Ni$_{7}$AuIn$_{4}$ (P2/m)
functional: DFT-r2SCAN
shortest In nearest-neighbour distance: 2.513 Å
distance from In to its farthest first-shell neighbor: 3.338 Å